{"compound": "cubic Laves phase Cr₂Ta", "method": "DFT-r2SCAN", "computed band-gap energy [eV]": 0.00}
{"compound": "Ag₅PO₄Se", "space_group": "P4/nmm, No. 129", "method": "GW (G0W0 from r²SCAN)", "computed band-gap energy [eV]": 1.52}
{"compound": "CuPt-type GaInAs₂", "method": "GW (G0W0 from HSE06)", "computed band-gap energy [eV]": 0.70, "expt.": "Ga0.5In0.5As (alloy, F-43m): band gap 0.72 eV (polycrystal, 300 K, direct, n = 5e16 to 2.5e18 cm-3, photoconductivity)"}
{"compound": "PdSrSi", "space_group": "P2₁3, No. 198", "method": "DFT-r2SCAN", "computed band-gap energy [eV]": 0.00}
{"compound": "RuFeO₄", "space_group": "I4₁md, No. 109", "method": "DFT-HSE06", "computed band-gap energy [eV]": 1.53}
{"compound": "Bi3Mn2Sb3O14", "space_group": "R-3m", "method": "r²SCAN+U", "computed band-gap energy [eV]": 1.85}
{"compound": "TiGa₂F₆", "space_group": "P3̄m1, No. 164", "method": "r²SCAN+U+rVV10", "computed band-gap energy [eV]": 0.70}
{"compound": "NpAg₅O₅", "space_group": "C2/m, No. 12", "method": "DFT-HSE06", "computed band-gap energy [eV]": 0.21}
{"compound": "Y3CF3", "space_group": "R-3", "method": "DFT-HSE06", "computed band-gap energy [eV]": 0.00}
{"compound": "NiCu₃Cs₂F₁₀", "space_group": "P1̄, No. 2", "method": "DFT-HSE06", "computed band-gap energy [eV]": 4.26}
{"compound": "Ag4PdF7", "space_group": "P1", "method": "DFT-HSE06", "computed band-gap energy [eV]": 1.39}
{"compound": "Bi2SiO5", "space_group": "C2/c", "method": "DFT-r2SCAN", "computed band-gap energy [eV]": 3.47}
{"compound": "RhScGe", "space_group": "P6̄2m, No. 189", "method": "DFT-r2SCAN", "computed band-gap energy [eV]": 0.00}
{"compound": "Cd₃Mg₂Se₅", "space_group": "I4̄m2, No. 119", "method": "DFT-HSE06", "computed band-gap energy [eV]": 2.25}
{"compound": "UGd₂Se₅", "space_group": "Pnma, No. 62", "method": "DFT-HSE06", "computed band-gap energy [eV]": 1.56}
{"compound": "Ru₄La₃P₄", "space_group": "Immm, No. 71", "method": "DFT-r2SCAN", "computed band-gap energy [eV]": 0.00}